First-principles data

## monoclinic CaIn₂O₂ [P2₁/c]
r²SCAN results
magnetization M: 0.00 μ_B/atom

## tetragonal Co₂Sb₂O₅ [I4₁/a]
r²SCAN+U+rVV10 results
magnetization M: 0.00 μ_B/atom